First-principles data

Formula; Symmetry; Method; Volume [Å³/atom]
AlCuRu; Cmcm, No. 63; LDA; 12.7
SnAu2Cd; Fm-3m, No. 225; vdW-DF-cx; 20.0
AgIrTi4; P4/mmm, No. 123; vdW-DF2; 17.4
Bi4O4TeS; Cmmm, No. 65; MACE-MPA-0 (machine-learned potential); 19.2